a shorted capacitor of polar (Pca21) Hf0.5Zr0.5O2 (001) between Ta-ended TaN(111) electrodes, 8 cation planes thick, ordered alloy, rock-salt TaN strained to fit the film, abrupt single-domain model, polarization counted from cubic fluorite, with 1/2 O added for each outermost cation at its top interface, polarized away from the top interface, at the interface that the polarization points toward by r2SCAN+rVV10 (remark: not checked against measurements; an electrode reconstructed) => number of contacts from film Hf to electrode Ta, normalized by interface area 15.1 per nm², shortest contact distance between film Hf and electrode Ta atoms 2.91 Å, interatomic distance averaged over Hf(film)···Ta(electrode) contacts 3.35 Å